HSE06 predicts that interstitial H near the interface of nitrided SiO2 on 4H-SiC(11-20) (1.5 Å into the 4H-SiC from interface 2, bonded to 1 N at charge +1, bonded to 2 Si at charge -1) (remark: one site in one model; its depth differs with its charge; this method missed its lab check) has a transition level above valence band of 4H-SiC (+1/-1) of 2.08 eV, a transition level below conduction band of 4H-SiC (+1/-1) of 1.06 eV, a transition level above valence band of amorphous SiO2 (+1/-1) of 4.67 eV and a transition level below conduction band of amorphous SiO2 (+1/-1) of 2.80 eV.
r²SCAN + spin-orbit coupling gives SrBi₃ (Pm3̄m, #221) (r2SCAN lattice parameters and atomic positions) (remark: without dispersion, so weakly bound layers or chains may lie too far apart) a product ρλ of resistivity and mean free path (constant mean free path) of 16.2 ×10⁻¹⁶ Ω m².
ωB97M(2)//PBE0-D3(BJ) predicts that the gas-phase reaction CH3C(CH2)NCH2 → CH2CCH2 + CH2NH (remark: not checked against measurements) has a reaction enthalpy at 298 K of 148.1 kJ/mol.
transition-state theory on r²SCAN+rVV10 gives MoO2Cl2 adsorbed on clean Co(0001) surface (A = 0.84 nm² per cell) a Arrhenius activation energy of molecular desorption (250 °C) of 2.67 eV, a log10 of the prefactor of molecular desorption in s⁻¹ (250 °C) of 17.6, a log10 of the rate constant of molecular desorption in s⁻¹ (150 °C) of -14.2, a log10 of the rate constant of molecular desorption in s⁻¹ (250 °C) of -8.1, a log10 of the rate constant of molecular desorption in s⁻¹ (350 °C) of -4.0 and a log10 of the rate constant of molecular desorption in s⁻¹ (450 °C) of -1.1.
RPBE on rescaled r²SCAN geometries predicts that (100) cleavage with Sn replacing Cu atoms at the fracture plane in copper (Fm3̄m, #225) (Sn coverage 3.92 atoms nm⁻² or 1 per 4 primitive 1×1 cells, no net cell charge, cleavage through a 1.79 Å interlayer gap) (remark: not checked against measurements) has a relaxed work of separation (both faces together) of 1.789 J/m².
PBEsol + harmonic transition-state theory on rescaled r²SCAN geometries and vibrations predicts that P diffusing interstitially in nickel monosilicide (Pnma, #62) (in its stable configuration P displaces Ni and occupies its site, along [010], where diffusion is fastest, PH₃ and H₂ partial pressures of 1 bar each, dilute limit assumed, compound formation neglected) (remark: not checked against measurements; one saddle of the network is mostly a move of host atoms, with an assumed prefactor; reaching this path from the most stable site may cost more) has a log10 of the permeability in atoms/(m s) (100 °C) of -29.8, a log10 of the permeability in atoms/(m s) (400 °C) of -6.5 and a log10 of the permeability in atoms/(m s) (800 °C) of 4.4.
PBEsol gives a single Ir adatom on Rh(111) under 3% of biaxial compression (remark: functionals disagree on its spin) a distance to the nearest Rh atom (at its lowest site) of 2.43 Å, a height above the clean surface's outermost atom (at its lowest site) of 1.96 Å, a Bader charge (at its lowest site) of -0.10 e, a magnitude of its Hirshfeld spin moment (at its lowest site) of 0.00 μB and an energy in the hcp hollow less that in the fcc hollow of 0.072 eV.
transition-state theory on r²SCAN+rVV10 predicts that the reaction OH* + H2 → H* + H2O on wurtzite CoO(0001) with 5.7 bridging OH per nm² (a model of native cobalt oxide) (cell footprint 1.40 nm², gas pressure set to 10 Pa) (remark: this method missed its lab check on barriers; with estimated vibrations) has a log10 of the net rate per site in s⁻¹, ignoring competing reactions (150 °C) of -10.0, a log10 of the net rate per site in s⁻¹, ignoring competing reactions (250 °C) of -6.9, a log10 of the net rate per site in s⁻¹, ignoring competing reactions (350 °C) of -4.9 and a log10 of the net rate per site in s⁻¹, ignoring competing reactions (450 °C) of -3.4.
rev-vdW-DF2 predicts that an ordered monolayer of the phosphonic acid C11H26NO3P (R-PO(OH)2 → RPO3H* + ½ H2, R = 11-aminoundecyl) on bare Ru(0001) surface (Γ = 4.54 molecules nm⁻², 2/cell) (remark: not checked against measurements) has a reaction energy per molecule (from the uncoated surface and the gas, negative if favourable) of -3.06 eV, a reaction energy per area (from the uncoated surface and the gas, negative if favourable) of -13.9 eV/nm² and a work function of the uncoated surface of 5.34 eV.
r2SCAN gives an In atom (bonded to 6 O; 3.76 Å from the defect) at an O vacancy holding two H (charge 0; as two H on metals; the missing O was bonded to 2 In and 1 Zn; nearest metals Zn at 1.9 Å, In at 2.0 Å, In at 2.1 Å, In at 3.1 Å and In at 3.4 Å) in amorphous In-Zn mixed oxide with a molar In-to-Zn ratio of 1:1 (remark: such values missed their lab check, which had only other elements; a learned potential made the glass; includes a lasting rearrangement of the glass) a quadrupole coupling C_Q of ¹¹⁵In of 151 MHz and a field-gradient asymmetry η of 0.44.
HSE06 predicts that a Si dangling bond backed by two O and one Si near the SiO₂/Si(111) interface (at a depth of 1.4 Å in amorphous SiO₂ from interface 1) (remark: one site in one model; this method missed its lab check) has a transition level above valence band of Si (+1/0) of 0.64 eV, a transition level below conduction band of Si (+1/0) of 0.49 eV, a transition level above valence band of amorphous SiO2 (+1/0) of 4.15 eV and a transition level below conduction band of amorphous SiO2 (+1/0) of 3.32 eV.
r2SCAN predicts that an O atom (bonded to 1 In, 1 Ga and 1 Zn; 1.74 Å from the defect) at interstitial H (charge +1; as a hydroxyl; nearest metals Ga at 2.3 Å, Zn at 2.5 Å, In at 2.6 Å, In at 2.9 Å and Ga at 2.9 Å) in amorphous phase of In-Ga-Zn-O with 1:3:6 cation stoichiometry (remark: such values missed their lab check; a learned potential made the glass; the sign means little, as η is near 1) has a quadrupole coupling C_Q of ¹⁷O of 4.43 MHz and a field-gradient asymmetry η of 0.92.
B2GP-PLYP-D3(BJ)//ωB97X-D3(BJ) predicts that dissociative electron attachment to gas-phase TiHF₂ yielding TiF₂⁻ + H (remark: not checked against measurements) has a thermochemical threshold energy at 0 K of 1.69 eV.
transition-state theory on rev-vdW-DF2//r²SCAN+rVV10 predicts that the reaction [C6H4N3]* + HfCp(NMe2)3 → NMe2* + [C6H4N3]Hf(C5H5)(NMe2)2 (HfCp(NMe2)3 = (cyclopentadienyl)tris(dimethylamido)hafnium) at a full inhibitor layer of benzotriazole (bound by benzotriazole + NH2* → C6H4N3* + NH3; 3.4 per nm²) on NH₂/NH-terminated amorphous Si₃N₄ (4.3 NH₂/nm², 4.3 NH/nm²) (cell footprint 1.16 nm², gas pressure set to 10 Pa) (remark: not checked against measurements; from a constrained structure, not a true saddle; its edge-sharing tetrahedra may be unusually reactive; one patch of a glass that a learned potential made; the slab has a lower form; with estimated vibrations) has a Arrhenius activation energy of the reaction from the adsorbed state (250 °C) of 5.10 eV, a log10 of the rate constant of the reaction from the adsorbed state in s⁻¹ (250 °C) of -38.1 and a log10 of the reaction probability per collision (250 °C) of -51.8.
RPBE//rev-vdW-DF2 gives Co(CO)3(NO) adsorbed on Co/Si-terminated CoSi(100) precovered with 20.5 Co per nm² (1.17 nm² cell) (remark: the same calculation in rev-vdW-DF2 missed its lab check on clean surfaces; an adsorbed state may be short-lived; it may split as it lands) an adsorption energy (negative if bound) of -1.32 eV.
r2SCAN predicts that a Ga atom (neighbours O at 1.87, 1.87 and 1.88 Å; H at 1.57 Å; nearest metal Zn at 2.94 Å; 1.57 Å from the defect) at an O vacancy holding one H (charge -1; as H on metal; the missing O was bonded to 2 In and 1 Ga; nearest metals In at 1.9 Å, Ga at 1.9 Å, In at 2.1 Å, Zn at 3.9 Å and Zn at 3.9 Å) in underdense amorphous InGaZnO₄ of density 5.53 g/cm³ (remark: not checked against measurements; a learned potential made the glass; metals trap two of the electrons, and in HSE06 such forms are almost never as stable as charge +1; without the cell's charged background, about 0.2 eV higher per unit of positive charge; with the core hole its sign may differ) has an initial-state Ga 1s binding-energy shift (relative to its element's mean in the defect-free film) of -0.03 eV and an initial-state Ga 1s binding-energy shift (relative to the same atom without the defect) of -0.24 eV.
transition-state theory on HSE06-D3(BJ)//r²SCAN+rVV10 predicts that bis(acetylacetonato)dicarbonylruthenium adsorbed on a full inhibitor layer of acetic acid (bound by AcOH + OH* → C2H3O2* + H2O; 3.4 per nm²), less one molecule per cell, on amorphous SiO₂ surface bearing 4.1 OH groups per nm² (A = 1.45 nm² per cell) (remark: not checked against measurements; one patch of a glass that a learned potential made; the slab has a lower form; with estimated vibrations) has a Arrhenius activation energy of molecular desorption (250 °C) of 0.95 eV, a log10 of the rate constant of molecular desorption in s⁻¹ (150 °C) of 7.3, a log10 of the rate constant of molecular desorption in s⁻¹ (250 °C) of 9.5 and a log10 of the rate constant of molecular desorption in s⁻¹ (350 °C) of 11.0.
r2SCAN predicts that Nb3Al2N (P4132) (r2SCAN structure) has a product ρλ of resistivity and mean free path (constant mean free path) of 37.0 ×10⁻¹⁶ Ω m².
transition-state theory on rev-vdW-DF2//r²SCAN+rVV10 (no better than guessing on published processes) gives the initial uptake of MoCl5 after the inhibitor acetylacetone (enol) (100 Pa; a layer with a one-molecule gap in each cell wherever it stays) on clean Mo(110) vs. amorphous SiO₂ with 4.1 OH/nm² (precursor partial pressure 10 Pa) (remark: this method missed its lab check on sticking probabilities; first steps on ideal surfaces, not a film's selectivity; one patch of a glass that a learned potential made; the slab has a lower form; this approach missed its lab check on selectivity; uptake on Mo(110) may be too high; uptake on SiO2 may be too low) a log10 of the uptake rate on Mo(110) over that on SiO2 (250 °C) of 2.0 and a log10 of the uptake rate on Mo(110) over that on SiO2 (400 °C) of 2.5.
ωB97M-V/SMD//B3LYP-D4 gives the third transition state in the aqueous cleavage of the Sc-O bond of Sc(OH)2(H2O)-OSc(OH)2(H2O) (a cluster model of Sc2O3) by HF (3 further explicit waters, etchant at 1 mol/L, a path on which the metal first binds the new group; at this point: Sc-O breaks) a Sc-O Wiberg bond order (bond to the leaving group) of 0.08, an intrinsic atomic orbital charge on the central Sc of 1.39 e and an intrinsic atomic orbital charge on the leaving O of -0.70 e.
ωB97X-D3(BJ) gives gaseous ZrClI (name: chloroiodozirconium) a harmonic wavenumber (mode 1 of 3 in ascending order) of 35 cm-1, a harmonic wavenumber (mode 2 of 3 in ascending order) of 226 cm-1 and a harmonic wavenumber (mode 3 of 3 in ascending order) of 393 cm-1.
ωB97X-D3(BJ) predicts that gaseous SI2 (name: sulfur diiodide) has a S-I distance (center to ligand) of 2.354 Å and a I-S-I angle of 103 degrees.
transition-state theory on optB88-vdW//r²SCAN+rVV10 gives bis(ethylcyclopentadienyl)ruthenium adsorbed on a full inhibitor layer of bis(dimethylamino)dimethylsilane (bound by SiMe2(NMe2)2 + H* → SiC4H12N* + C2H7N; 1.8 per nm²) on amorphous Al₂O₃ surface bearing 7.2 OH groups per nm² (cell footprint 1.11 nm², gas pressure set to 10 Pa) (remark: not checked against measurements; one patch of a glass that a learned potential made; the slab has a lower form; with estimated vibrations) a log10 of the equilibrium fractional coverage by the intact molecule, ignoring reactions (250 °C) of -6.0.
PBEsol gives a single layer of Ga₂S₃ adopting an α-In₂Se₃-type lattice (at -4% biaxial strain, in a form that is polar, but stacked as AbBaC, on the polar form's lattice) (remark: not checked against measurements) an energy relative to the polar form of 14.98 meV per 5-atom cell.
PBE0-D3(BJ)//ωB97X-D3(BJ) predicts that dissociative ionization of gas-phase CH₂FCH=CH₂ by electron impact to give H⁺ + CHFCHCH₂ + 2e⁻ (parent molecule: 3-fluoropropene) has a thermochemical threshold energy at 0 K of 16.97 eV.
harmonic transition-state theory on optB88-vdW//rev-vdW-DF2 predicts that the reaction Ni(Cp)* → Ni(cyclo[CCHCHCHCH])* + H* on Al/Ni-terminated NiAl(110) (remark: the same calculation in rev-vdW-DF2 missed its lab check on barriers) has a log10 of the forward rate constant in s⁻¹ (200 °C) of -6.9, a log10 of the forward rate constant in s⁻¹ (300 °C) of -3.5, a log10 of the forward rate constant in s⁻¹ (400 °C) of -1.1 and a log10 of the backward rate constant in s⁻¹ (300 °C, per site at unit coverages) of 5.4.
rev-vdW-DF2 with HSE06 band edges predicts that Fe on Mo's site in 2H-MoS2 (P63/mmc) (with the pure elements as reservoirs) (remark: not checked against measurements) has a formation energy with Fermi level in mid gap of 3.06 eV and a most stable charge with Fermi level in mid gap of 0.00 e.
r²SCAN + Boltzmann transport with a constant mean free path predicts that Lu₂Cu₂In (P4/mbm, #127) (r2SCAN lattice parameters and atomic positions) (remark: this method missed its lab check; so anisotropic that a polycrystal's value can lie far from the mean) has an apparent carrier density from the size of the mean Hall coefficient at 295 K of 4.08 ×10²² cm⁻³ and a Hall mobility at 295 K per nm of mean free path of 1.24 cm²/(V s).
DD-r²SCAN predicts that a F substitutional in diamond (carbon) (lowest-energy configuration for each charge state) has a lowest principal value of the elastic dipole (positive if it expands the crystal) (charge +1, Fermi level at the valence band top) of 14.1 eV, a middle principal value of the elastic dipole (positive if it expands the crystal) (charge +1, Fermi level at the valence band top) of 17.7 eV and a highest principal value of the elastic dipole (positive if it expands the crystal) (charge +1, Fermi level at the valence band top) of 22.8 eV.
PBEsol (partly with r²SCAN force constants) + T-matrix and Boltzmann transport gives a Si interstitial in zincblende indium arsenide (F4̄3m, #216) (1E20 defects/cc, defect charge +2, free-carrier scattering off) (remark: the same calculation in r2SCAN missed its lab check on dopants that give free carriers; the defect's scattering is probably a little low; the host's gap nearly or wholly closes in this functional) a reduction of the lattice thermal conductivity at 300 K of 34 % and an added thermal resistivity at 300 K of 25 m K/kW.
transition-state theory on rev-vdW-DF2//r²SCAN+rVV10 gives the reaction Mo(cht)(CO)3 → Mo(cht)(CO)2* + CO* (Mo(cht)(CO)3 = tricarbonyl(cycloheptatriene)molybdenum) at a full inhibitor layer of trimethoxy(propyl)silane (bound by Si(nPr)(OMe)3 → SiC5H13O2* + CH2O* + ½ H2; 2.0 per nm²) on clean W(110) surface (cell footprint 1.48 nm², gas pressure set to 10 Pa) (remark: not checked against measurements; from a constrained structure, not a true saddle; the inhibitors move aside, over an unknown barrier; with estimated vibrations) a Arrhenius activation energy of the reaction from the adsorbed state (250 °C) of 1.13 eV, a log10 of the rate constant of the reaction from the adsorbed state in s⁻¹ (250 °C) of -1.2, a log10 of the reverse rate constant in s⁻¹ (250 °C) of 1.3 and a log10 of the forward rate per site in s⁻¹, ignoring the reverse reaction (250 °C) of -8.7.
harmonic transition-state theory on rev-vdW-DF2 gives bond scission in CH₃C* to give CH₃* and a carbon adatom on the Al-terminated (110) facet of γ-TiAl (remark: this method missed its lab check on barriers; a lower minimum than the products' lies just after the saddle) a log10 of the backward rate constant in s⁻¹ (300 °C, per site at unit coverages) of 3.8.